{"compound": "FeNi₂Pt", "space_group": "I4/mmm", "system": "neutral Pt vacancy defect, 32 atoms/cell", "method": "r2SCAN", "density of states within about 0.4 eV of the Fermi level [states/eV per atom]": 0.679, "spin polarisation near the Fermi level [%]": -58.75, "net spin moment of the cell [μB]": 39.78, "largest spin moment on one atom [μB]": 3.321}